DFT results

orthorhombic Y4LaBaO8 (Amm2)
functional: r²SCAN
bulk modulus: 137 GPa

trigonal Ba2SF2 (P-3m1)
functional: r2SCAN+rVV10
bulk modulus: 54 GPa

Sc6Zr21C26 (Fm-3m)
functional: r²SCAN
bulk modulus: 206 GPa

orthorhombic TiGdO3
functional: r²SCAN
bulk modulus: 193 GPa

triclinic Mo6NbS8 (P1)
functional: GGA-PBEsol
bulk modulus: 81 GPa

Mg22SnTe24 (P1)
functional: r2SCAN+rVV10
bulk modulus: 35 GPa

triclinic Mn3Co2O9 (P-1)
functional: r2SCAN+U
bulk modulus: 208 GPa

monoclinic CsOH·3H2O (P21/c)
functional: r2SCAN+rVV10
bulk modulus: 21 GPa

TiCr2B4 (Immm), no spin
functional: r²SCAN
bulk modulus: 293 GPa

cubic ZnPd3 (Pm-3m)
functional: r²SCAN
bulk modulus: 171 GPa

triclinic MgCu14O16 (P-1)
functional: r2SCAN+U+rVV10
bulk modulus: 124 GPa

hexagonal Zr4TlTe5 (P-6m2)
functional: r²SCAN
bulk modulus: 66 GPa